Computed values

clean Cu(111) vs. amorphous HfO2 with 6.7 OH/nm², initial uptake of HfCl4 after the inhibitor iodoethane (100 Pa; a layer with a one-molecule gap in each cell wherever it stays), partial pressure of the precursor: 10 Pa
functional: transition-state theory on optB88-vdW//r2SCAN+rVV10 (no better than guessing on published processes)
remark: r2SCAN+rVV10 missed its lab check on sticking probabilities; first steps on ideal surfaces, not a film's selectivity; one patch of a glass that a learned potential made; the limits are for a further step that takes 1 s or no time; this approach missed its lab check on selectivity; uptake on HfO2 may be too high
lower bound on log10 of the ratio of uptake rates, Cu(111) to HfO2, at 150 °C: -8.1
lower bound on log10 of the ratio of uptake rates, Cu(111) to HfO2, at 250 °C: -9.6
maximum log10 ratio of uptake rates, Cu(111) over HfO2, at 150 °C (upper bound): 0.0
maximum log10 ratio of uptake rates, Cu(111) over HfO2, at 250 °C (upper bound): 0.0